Calculations on Fe5Co2MnNi2 [P4/mmm] (-1% uniaxial strain along [100]) with CHGNet 0.3.0 (machine-learned potential) yield a cell volume per atom of 11.3 Å³ per atom.
With SCAN, we obtain for Ni2YP2C [I4/mmm] a near-Fermi-level density of states (DOS, window half-width ≈ 0.2 eV) of 0.486 states/eV per atom.
With DFT-PBE, we obtain for Mg2Hg3Pt3 [Pm] a near-Fermi-level density of states (DOS, window half-width ≈ 0.2 eV) of 0.425 states/eV per atom.
Calculations on In2Ni3Cu [P-6m2] ((0001) plane strained biaxially by +1%) with DFT-PBEsol yield a near-Fermi-level density of states (DOS, window half-width ≈ 0.2 eV) of 0.478 states/eV per atom and an E(ε) − E(0) of 1.924 meV atom⁻¹.
With PW91, we obtain for NbP [P63/mmc] (NiAs-type starting geometry) a formation enthalpy of -0.98 eV per atom.
Calculations on VNbN2 [Pmm2] with DFT-PBE yield a near-Fermi-level density of states (DOS, window half-width ≈ 0.4 eV) of 0.186 states/eV per atom.
Calculations on Sn3PbBa2O9 [P4/mmm] (at 10 GPa) with mBJ yield a directionally averaged hole effective mass (harmonic mean) of 2.019 mₑ.
Calculations on cubic BiLi3 (uniaxially strained by -2.25% along [111], zero transverse strain) with PET-OMat-S (machine-learned potential) yield a lowest optical phonon frequency at Γ (imaginary shown as negative) of 151.7 cm⁻¹.
Calculations on TiZrO4 [P-4m2] (at 10 GPa) with DFT (LDA) (remark: doubtful) yield a directionally averaged hole effective mass (harmonic mean) of 1.288 mₑ.
Calculations on Pb3ZnO4 [P4mm] (uniaxial strain ε = +0.5% along [100]) with PBE+D3(BJ) yield a directionally averaged hole effective mass (harmonic mean) of 1.951 mₑ, an E(ε) − E(0) of 0.022 meV atom⁻¹ and a uniaxial tensile stress (negative in compression) of 0.041 GPa.
With WC, we obtain for NiMn2Fe3 [P4/mmm] a total magnetic moment per atom of 1.47 μ_B/atom.
With DFT-PBE, we obtain for SnNi4MnLa [P63/mmc] a highest spin moment of any atom of 3.190 μB.
Calculations on Al2LaBO6 [R32] with DFT-PBE yield a density of 4.820 g/cm^3, a mean nearest-neighbour (NN) spacing of 1.715 Å, a cell parameter a of 5.034 Å, a unit-cell edge length c of 14.12 Å and an avg. NN distance at the Al site (6 neighbors) of 2.017 Å.
With DFT-PBEsol, we obtain for TiSiC2 [P3m1] (uniaxially strained by +1% along [0001], zero transverse strain) a mean nearest-neighbour (NN) spacing of 1.919 Å, a shortest bond length from C to its first coordination sphere of 1.887 Å and a longest C–X distance (X = first-shell neighbor) of 2.116 Å.
Calculations on Ta2O5 [Cmmm] ((001) plane strained biaxially by +3%) with DFT-PBE yield a directionally averaged hole effective mass (harmonic mean) of 2.316 mₑ, an E(ε) − E(0) of 39.18 meV atom⁻¹ and a mean biaxial stress (tension positive) of 14.02 GPa.
With PBE+D3(BJ), we obtain for WNbTe4 [Pmn21] a longest Nb–X distance (X = first-shell neighbor) of 2.914 Å.
With DFT-PBEsol, we obtain for a free-standing 2D crystal of ReVSe4 (in the unit cell of VReS4) an electron affinity of 4.05 eV.
With DFT-PBEsol, we obtain for HfSiO4 [P21] ((001) plane strained biaxially by -1%) a cell parameter a of 7.844 Å, a cell length b of 7.871 Å, a unit-cell edge length c of 7.921 Å, a density of 3.675 g/cm^3, a mean nearest-neighbour (NN) spacing of 1.723 Å and a shortest bond length from Hf to its first coordination sphere of 1.918 Å. As measured, unstrained HfSiO4 (tetragonal, I41/amd) has a density of 7 g/cm³ (298 K).
Calculations on ZnYbS2 [R-3m] (at 6 GPa) with PET-OMat-S (machine-learned potential) (remark: doubtful: it relaxed to a cell whose proportions differ from the given one's by over 8%) yield a cell volume per atom of 17.8 Å³ per atom.
Calculations on GeO [P4/nmm] (at 0.5 GPa) with DFT (LDA) yield a cell volume per atom of 12.9 Å³ per atom.
With DFT-PBEsol, we obtain for AlTa2TiC2 [P3m1] a cell volume per atom of 12.8 Å³ per atom.
Calculations on Mg2Zn3O5 [Cm] (-1% biaxial strain in the (001) plane) with DFT (r2SCAN) yield a longest Mg–X distance (X = first-shell neighbor) of 1.963 Å and an out-of-plane strain ε⊥ for the (001) orientation of 1.314 %.
With DFT-PBEsol, we obtain for TiGe2O6 [C2] (uniaxial strain ε = -3% along [001]) a calculated energy gap of 4.10 eV.
With HSE03, we obtain for tetragonal TiPbO3 a calculated energy gap of 2.66 eV.
With DFT-PBE, we obtain for LaAgO2 [R-3m] a calculated Eg (direct) of 3.127 eV.
With r2SCAN+D3(BJ), we obtain for SnAg [P3m1] (remark: doubtful: it includes the strain energy of another functional's geometry) a formation enthalpy of 0.17 eV per atom.
Calculations on NbTiN2 [P4/mmm] with DFT (r2SCAN) yield a density of 6.883 g/cm^3, a mean nearest-neighbour (NN) spacing of 2.162 Å, a cell parameter a of 3.069 Å, a unit-cell edge length c of 4.324 Å and a minimum nearest-neighbour distance for Nb of 2.162 Å.
With DFT-PBE, we obtain for PdKCsBr4 [Pmmm] (+2.25% shear, axes [100] and [010]) a mean nearest-neighbour (NN) spacing of 2.794 Å, a shortest bond length from K to its first coordination sphere of 3.480 Å and a longest K–X distance (X = first-shell neighbor) of 3.559 Å.
Calculations on NbTa3TiC5 [R3m] (uniaxial strain ε = -3% along [0001]) with PET-OMat-S (machine-learned potential) yield a cell volume per atom of 10.9 Å³ per atom.
With PET-OMAD-S+D3(BJ) (machine-learned potential), we obtain for GeSiO4 [P21/c] a cell volume per atom of 8.5 Å³ per atom.
With r2SCAN+rVV10, we obtain for NbBiPb2O6 [Amm2] a formation enthalpy of -1.82 eV per atom.
Calculations on Sc2InN3 [P-3m1] with DFT-PBEsol yield a formation enthalpy of -1.29 eV per atom.